According to DFT-r2SCAN, Ag substituting for W in amorphous W36Si14N50 (mean over sites) (remark: not checked against measurements; a learned potential made the glass; the glass settled further at some sites) has a substitution energy relative to bulk Ag and bulk W of 1.29 eV.
According to CCSD(T)//ωB97X-D3(BJ), the protonolysis reaction MoO2I2(g) + HCl(g) → MoO2ClI(g) + HI(g) (remark: the same calculation in ωB97M-V missed its lab check on transition metals' reaction enthalpies) has a Δ_rH(298 K) of 7.8 kJ mol⁻¹.